Within DFT-r2SCAN, Y2NiPt3Al2 (space group P3m1) is found to have a unscreened plasma energy of free electrons of 4.60 eV, a least unscreened plasma energy over polarisations of 3.72 eV, a lowest plasmon of 13.69 eV, a plasmonic quality −ε1/ε2 at 633 nm of 0.41, a sunlight absorbed by an opaque piece of 38 % and a daylight through a 10 nm film of 36 %. tetragonal Ag3Pd12Mg (space group P4/mmm) was studied in DFT-r2SCAN, where its nearest neighbours (Mg–Pd) equals 2.76 Å, its nearest neighbours (Pd–Pd) equals 2.76 Å and its nearest neighbours (Pd–Ag) equals 2.79 Å. tetragonal GaHfCo2 (space group P4/mmm) was studied in DFT-r2SCAN, where its mean Bader charge (Co) equals -0.73 e, its mean Bader charge (Hf) equals 1.46 e and its mean Bader charge (Ga) equals 0.00 e. orthorhombic CaTlCl3 (space group Cmcm) was studied in DFT-HSE06, where its calculated least direct gap equals 5.24 eV, its calculated band gap with spin-orbit coupling equals 4.76 eV and its calculated least direct gap with spin-orbit coupling equals 5.03 eV. trigonal NpU2Rb3O9 (space group P-3m1) was studied in DFT-r2SCAN, where its electron density of states mass equals 9.3 m_e, its effective density of conduction states at 300 K equals 7.1e+20 per cm³, its distance to the next conduction band of its spin equals 0.09 eV, its hole density of states mass equals 30 m_e, its effective density of valence states at 300 K equals 4.2e+21 per cm³ and its distance to the next valence band of its spin equals 0.00 eV. tetragonal AuMnSc2C (space group P4/mmm) was studied in DFT-r2SCAN, where its elastic constant (C11) equals 255 GPa, its elastic constant (C12) equals 42.2 GPa, its elastic constant (C13) equals 61.2 GPa, its elastic constant (C33) equals 263 GPa, its elastic constant (C44) equals 69.7 GPa and its elastic constant (C66) equals 65.3 GPa. HgHfCl6 (space group R-3) was studied in r2SCAN+rVV10, where its electron mass (in the ab plane) equals 0.85 m_e and its electron mass (along c) equals 0.74 m_e. Within DFT-r2SCAN, orthorhombic NiTeS (space group Pmn21) is found to have a net magnetic moment of 0.00 μB/atom. Within DFT-r2SCAN, rhombohedral Al3ScLa2 (space group R-3m) is found to have a resistivity times mean free path along worst axis of 39.4 ×10⁻¹⁶ Ω m². tetragonal GaFe6Ti (space group P4/mmm) was studied in DFT-r2SCAN, where its width of hyperbolic range equals 0.00 eV and its mean interband ε2 from 800 to 2500 nm equals 47. Within DFT-r2SCAN, orthorhombic Rh3Ta2 (space group Fdd2) is found to have a field gradient Vzz (Ta) of 8.95 ×10²¹ V/m², a field gradient's asymmetry (Ta) of 0.29, a quadrupole coupling size (Ta) of 686 MHz and a highest NQR line (Ta) of 146 MHz. trigonal TcMnBaO6 (space group P312) was studied in r2SCAN+U, where its mean electron effective mass equals 5.10 m_e. hexagonal AlCuNiZr (space group P63mc) was studied in DFT-r2SCAN, where its volume equals 14.9 Å³/atom. triclinic SrCuC2O6 (space group P-1) was studied in DFT-r2SCAN, where its electron mass (at 2° from a) equals 7.0 m_e. orthorhombic GaAu3Mn (space group Cmcm) was studied in DFT-r2SCAN, where its mean Bader basin volume (Mn) equals 11.1 Å³, its mean Bader basin volume (Au) equals 19.8 Å³ and its mean Bader basin volume (Ga) equals 12.9 Å³. Within DFT-HSE06, Ca2NiIrN2 (space group P42/mnm) is found to have a calculated band gap with spin-orbit coupling of 0.00 eV. Within DFT-r2SCAN, ZrTa5C5 (space group C2/m) is found to have a states at the Fermi level of 0.29 per eV per atom. ScRh3As2 (space group C2/m) was studied in DFT-r2SCAN, where its resistivity times mean free path along worst axis equals 137 ×10⁻¹⁶ Ω m². Within r2SCAN+rVV10, monoclinic AuSbS2 (space group C2/c) is found to have a mean electron effective mass of 0.46 m_e. rhombohedral ZnAu2Sr (space group R-3m) was studied in DFT-r2SCAN, where its electrons per atom (filled shells, Au 5d) equals 9.8, its band centre from the Fermi level (filled shells, Au 5d) equals -4.83 eV, its electrons per atom (filled shells, Zn 3d) equals 10 and its band centre from the Fermi level (filled shells, Zn 3d) equals -7.70 eV. NbS2 (space group Cmcm) was studied in r2SCAN+rVV10 shifted to the HSE06 gap, where its refractive index at 589 nm (along a) equals 3.29, its refractive index at 589 nm (along b) equals 2.88 and its refractive index at 589 nm (along c) equals 2.11. Within r2SCAN+rVV10, the 193Ir Mössbauer spectrum of AgIrTe4 (space group P2/m) is found to have an isomer shift against Ir metal (Ir) of -0.72 mm/s. Within DFT-r2SCAN, monoclinic Ga2AuY2 (space group C2/m) is found to have a width of hyperbolic range of 0.00 eV and a mean interband ε2 from 800 to 2500 nm of 36. tetragonal Ga2ZnMgBa (space group I-4m2) was studied in DFT-r2SCAN, where its bulk modulus equals 47 GPa.